DFT results

compound	symmetry	case	theory	remark	result
Fe(CO)3⁻ + CO channel of dissociative attachment to Fe(CO)4 in the gas phase	-	-	PBE0-D3(BJ)//ωB97X-D3(BJ)	not checked against measurements; a ground state's spin is unsure	thermodynamic threshold (T = 0 K) -0.14 eV
atomic H adsorbed on hydroxylated monoclinic ZrO2(-111), with 2.3 terminal OH, 2.3 bridging OH and 2.3 H2O per nm²	-	coverage 0.75 per nm²	rev-vdW-DF2//r2SCAN+rVV10	not checked against measurements	adsorption energy E_ads (negative = exothermic) -0.90 eV; ΔE_ads relative to ½ H2(g) 1.53 eV
NO on Si-terminated Mo5Si3(110)	-	-	detailed balance with unit sticking on optB88-vdW//rev-vdW-DF2	the same calculation in rev-vdW-DF2 missed its lab check on binding energies	log₁₀ of the desorption rate coefficient in s⁻¹ at 200 °C -12.3; log₁₀ of the desorption rate coefficient in s⁻¹ at 300 °C -7.2; log₁₀ of the desorption rate coefficient in s⁻¹ at 400 °C -3.6
lone Pt ad-atom on Ru(0001)	-	-	r2SCAN+rVV10	-	closest Ru separation at the energetically most favourable adsorption site 2.52 Å; zad − z_top(clean) at the lowest-energy site 1.93 Å; Bader charge at the lowest-energy site -0.40 e; Hirshfeld spin moment (absolute value) of the adsorbed atom at its global-minimum adsorption site 0.00 Bohr magnetons; energy cost of moving from the fcc to the hcp hollow -0.215 eV
rutile-type iridium dioxide	-	structure optimized with r2SCAN	LAK + Boltzmann transport with a constant mean free path	the same calculation in r2SCAN missed its lab check	ordinary RH at 295 K (H ∥ a, low-field limit, negative if electron-like) 1.62 ×10⁻¹⁰ m³/C; normal Hall coefficient at 295 K in a weak magnetic field parallel to c (negative for n-type conduction) -0.884 ×10⁻¹⁰ m³/C; 295 K ordinary Hall coeff. (low field, avg. over directions, − for electrons, + for holes) 0.783 ×10⁻¹⁰ m³/C
In-Ga-O in the amorphous phase (In:Ga at. ratio 3:1)	-	O atom (bonded to 2 In and 1 Ga; 3.82 Å from the defect) at an O vacancy holding one H (charge +1; as H on metal; the missing O was bonded to 1 In and 2 Ga; nearest metals Ga at 2.1 Å, In at 2.3 Å, Ga at 2.7 Å, Ga at 3.3 Å and In at 3.5 Å)	r2SCAN	such values missed their lab check; a learned potential made the glass	¹⁷O QCC (C_Q) 5.77 MHz; asymmetry parameter of the nuclear quadrupole interaction 0.22
a-SiO2 with an OH site density of 4.1 sites/nm²	-	reaction O-[C4H12NSi]* + TiCl4 → O-TiCl3* + [C4H12NSi]Cl at a full inhibitor layer of bis(dimethylamino)dimethylsilane (bound by SiMe2(NMe2)2 + H* → SiC4H12N* + C2H7N; 2.1 per nm²), 1.45 nm² supercell, gas pressure 10 Pa	transition-state theory on r2SCAN+rVV10	not checked against measurements; one patch of a glass that a learned potential made; the slab has a lower form; with estimated vibrations	log10(r_net / s⁻¹) per site at 150 °C, competing reactions neglected -12.6; log10(r_net / s⁻¹) per site at 250 °C, competing reactions neglected -10.3; log10(r_net / s⁻¹) per site at 350 °C, competing reactions neglected -8.7
polar orthorhombic (Pca21) Hf0.5Zr0.5O2 with Lu on 6.25% of the cation sites and Ta on 6.25% of the cation sites	-	0 GPa, one Hf14Zr14Lu2Ta2O64 quasirandom supercell, spatially uniform +P to −P switching, tetragonal pathway	r2SCAN+rVV10	-	mean anion displacement relative to the cations 0.572 Å; effective anion charge averaged over the switching path -1.96 e
4-atom Ta cluster on a free-standing MoS2 monolayer with 1/16 of the top-layer S atoms removed	-	-	r2SCAN+rVV10	this method missed its lab check; reactions weren't searched for, so a lower one may exist	energy difference E(surface bonds broken) − E(lowest intact form) -3.75 eV
platinum	Fm-3m, No. 225	freestanding 0.23 nm (111) film, conduction along [10-1] at 300 K, thickness of 1 atomic plane	PBEsol	not checked against measurements	ballistic conductance normalised to width 7.78 G₀/nm; Sharvin conductance per unit cross section GSh/A 2.67 ×10¹⁵ S/m²; ballistic conductance per area normalized to the bulk value 1.25; ratio of electrical conductivity to that of the bulk for a common constant relaxation time 1.75
Co adatom on a freestanding h-BN monolayer	-	-	r2SCAN+rVV10	-	stable charge state at midgap Fermi level 0.00 e
titanium mononitride	Fm-3m, No. 225	freestanding 0.64 nm (100) film, 3 layers of atoms, upper face decorated with ordered hydrogen adatoms at an areal density of 5.6 nm⁻²	RPBE on rescaled r2SCAN geometries	-	electronic density of states D(EF) per atom of the conducting material 0.355 states/(eV atom)